{"compound": "ordered Mg0.375Zn0.625O", "space_group": "Amm2", "method": "rigid-ion Morse (force field)", "E − E(C2 ordering) [meV atom⁻¹]": 0.254}